Crystal	Space group	Theory	Calculated excess of the optical onset over the energy gap [eV]	Energy at which direct absorption first reaches 10 per micrometre [eV]	Direct optical absorption coefficient α at λ = 589 nm [per μm]	Ideal PCE at 0.5 μm absorber thickness (direct transitions only) [%]
trigonal ordered W0.75Mo0.25SeS	P3m1	r²SCAN+rVV10 shifted to the HSE06 gap	0.74	2.24	7.4	13.8
TlAgCeBr6	P-31c	r²SCAN+rVV10 shifted to the HSE06 gap	0.15	1.77	27	28.0